Simulation summary

We ran HSE06 on Tl4HgTeSe2 (Ibam) and found that its calculated band gap Eg is 0.3 eV. When CsH4F5 (Fdd2) is calculated with HSE06, the calculated band gap Eg is 9.6 eV. When LiMn2RhN (P4/mmm) is calculated with r²SCAN, the calculated band gap Eg is 0.0 eV. We ran r²SCAN on TiVSn (Pnma) and found that its calculated band gap Eg is 0.0 eV. We ran r²SCAN on Co8Ni3Cu3 (P4/mmm) and found that its calculated band gap Eg is 0.0 eV. When Ac2BiAs (R-3m) is calculated with HSE06, the calculated band gap Eg is 0.0 eV. We ran HSE06 on half-Heusler TaRhSn and found that its calculated band gap Eg is 1.6 eV. We ran HSE06 on MgZrF6 (Imm2) and found that its calculated band gap Eg is 7.7 eV. Experiment gives NaNO2 (Imm2) an optical gap of 3.14 eV (293 K). When ferroelectric NaNO2 is calculated with r2SCAN+rVV10, the calculated band gap Eg is 2.8 eV. We ran r2SCAN+rVV10 on W3Se2Br12 (C2/m) and found that its calculated band gap Eg is 0.7 eV. We ran r²SCAN on LiSbS2 (Pna21) and found that its calculated band gap Eg is 0.9 eV. When ThHfSe4 (P2/m) is calculated with r2SCAN+rVV10, the calculated band gap Eg is 1.4 eV.